titanium tantalum silicide (TiTaSi4) [F222], (110) slab, film 4.2 angstroms in thickness by PET-MAD-S 1.6 (machine-learned potential) -> specific surface energy 2.07 J m-2
LiCrSSe [R3m], (11-20) surface, 5.4 Å film by AM05 -> vacuum work function 4.46 eV
Cd4TeS3 [P-43m] by RPBE+D3 -> mean atomic volume 27.7 A^3/atom
gallium bismuth selenide (Ga2BiSe4) [P4/nnc], neutral Cu interstitial (Cu_i), 28-atom supercell, elemental reference states by rev-vdW-DF2 (remark: doubtful: it includes the strain energy of another functional's geometry) -> defect formation energy 1.39 eV